Cu(111) with an adatom, reaction CuCl(CNCH3)* → CuCl(CNCH3)(g) at the added Cu atom (originally bonded to 3 Cu), surface unit cell of 1.37 nm² | RPBE//r2SCAN+rVV10 (remark: not checked against measurements) | energy cost of releasing the etch product from the surface into the gas phase: 0.28 eV
clean MgO(100), reaction Mg(tfac)2* + 2 H* (on O) → Mg vacancy holding 2 H + Mg(tfac)2(g) (tfac = trifluoroacetylacetonate) at a top Mg atom (originally bonded to 5 O), surface unit cell of 1.41 nm² | HSE06-D3(BJ)//r2SCAN+rVV10 (remark: not checked against measurements; a state may be metastable; crowded by its periodic images) | energy cost of releasing the etch product from the surface into the gas phase: 3.26 eV
YF3(010), reaction Y(hfac)2* + F* → Y vacancy + YF(hfac)2(g) at a top Y atom (originally bonded to 8 F), 1.66 nm² cell | RPBE//r2SCAN+rVV10 (remark: not checked against measurements; a state may be metastable) | energy cost of releasing the etch product from the surface into the gas phase: 0.39 eV
bare amorphous Al2O3, reaction AlCl3(PMe3)* + 3 H* (on O) → Al vacancy holding 3 H + AlCl3(PMe3)(g) at a top Al atom (originally bonded to 3 O), 1.11 nm² cell | RPBE//r2SCAN+rVV10 (remark: not checked against measurements; a state may be metastable; one patch of a glass that a learned potential made) | energy cost of releasing the etch product from the surface into the gas phase: 0.89 eV
NiCl₂ (101̄4), reaction Ni(NMe3)2* + 2 Cl* → Ni vacancy + NiCl2(NMe3)2(g) at a top Ni atom (originally bonded to 5 Cl), surface unit cell of 1.44 nm² | RPBE//r2SCAN+rVV10 (remark: not checked against measurements) | energy cost of releasing the etch product from the surface into the gas phase: -0.72 eV
fluorinated bixbyite In₂O₃(111) with 3.4 F/nm², reaction InH3* → In vacancy + InH3(g) at a top In atom (originally bonded to 3 O and 3 F), surface unit cell of 1.78 nm² | rev-vdW-DF2//r2SCAN+rVV10 (remark: not checked against measurements; a state may be metastable) | energy cost of releasing the etch product from the surface into the gas phase: 2.42 eV
ScF₃(100) surface at its five-coordinated site, reaction Sc(Me2amd)2* + F* → Sc vacancy + ScF(Me2amd)2(g) (Me2amd = N,N'-dimethylacetamidinate) at a top Sc atom (originally bonded to 5 F), surface unit cell of 1.62 nm² | RPBE//r2SCAN+rVV10 (remark: not checked against measurements; a state may be metastable; crowded by its periodic images; the vacancy's form may be peculiar to r2SCAN+rVV10) | energy cost of releasing the etch product from the surface into the gas phase: 2.26 eV
Ru(0001) with an adatom, reaction Ru(hfac)3* → Ru(hfac)3(g) at the added Ru atom (originally bonded to 3 Ru), 1.57 nm² cell | rev-vdW-DF2//r2SCAN+rVV10 (remark: not checked against measurements; crowded by its periodic images; its electronic state is in doubt) | energy cost of releasing the etch product from the surface into the gas phase: 4.29 eV
δ-ZnCl2(100), reaction Zn(CH3)* + Cl* → Zn vacancy + ZnCl(CH3)(g) at a top Zn atom (originally bonded to 4 Cl), 1.82 nm² cell | RPBE//r2SCAN+rVV10 (remark: not checked against measurements; a state may be metastable) | energy cost of releasing the etch product from the surface into the gas phase: 0.30 eV
CaF₂ (111), reaction CaBr* + F* → Ca vacancy + CaFBr(g) at a top Ca atom (originally bonded to 7 F), surface unit cell of 1.52 nm² | HSE06-D3(BJ)//r2SCAN+rVV10 (remark: not checked against measurements) | energy cost of releasing the etch product from the surface into the gas phase: 6.44 eV
LaF₃ (0001), reaction La(Me2amd)* + 2 F* → La vacancy + LaF2(Me2amd)(g) (Me2amd = N,N'-dimethylacetamidinate) at a top La atom (originally bonded to 9 F), surface unit cell of 1.33 nm² | ωB97M-V//r2SCAN+rVV10 (remark: not checked against measurements) | energy cost of releasing the etch product from the surface into the gas phase: 6.00 eV
α-AlF₃(011̄2) carrying one AlF₃ adspecies, reaction Al(NH3)* + 3 F* → AlF3(NH3)(g) at the added Al atom (originally bonded to 5 F), surface unit cell of 1.92 nm² | RPBE//r2SCAN+rVV10 (remark: not checked against measurements; a state may be metastable) | energy cost of releasing the etch product from the surface into the gas phase: 1.10 eV
GaF3(01-12) at its fivefold site, reaction GaI* + 2 F* → Ga vacancy + GaF2I(g) at a top Ga atom (originally bonded to 5 F), 2.01 nm² cell | HSE06-D3(BJ)//r2SCAN+rVV10 (remark: not checked against measurements; a state may be metastable) | energy cost of releasing the etch product from the surface into the gas phase: 4.00 eV
SnF₄ (001), reaction Sn(acac)3* + F* → Sn vacancy + SnF(acac)3(g) at a top Sn atom (originally bonded to 6 F), surface unit cell of 1.65 nm² | rev-vdW-DF2//r2SCAN+rVV10 (remark: not checked against measurements; a state may be metastable; crowded by its periodic images) | energy cost of releasing the etch product from the surface into the gas phase: 3.21 eV
Ag(111) with an adatom, reaction AgI(PMe3)* → AgI(PMe3)(g) at the added Ag atom (originally bonded to 3 Ag), surface unit cell of 1.80 nm² | rev-vdW-DF2//r2SCAN+rVV10 (remark: not checked against measurements) | energy cost of releasing the etch product from the surface into the gas phase: 1.72 eV
fluorinated wurtzite ZnO(10-10), with 11.9 F per nm², reaction Zn(SCH3)2* → Zn vacancy + Zn(SCH3)2(g) at a top Zn atom (originally bonded to 4 F and 1 O), 1.34 nm² cell | rev-vdW-DF2//r2SCAN+rVV10 (remark: not checked against measurements; the surface is metastable, as it has a lower form) | energy cost of releasing the etch product from the surface into the gas phase: 2.78 eV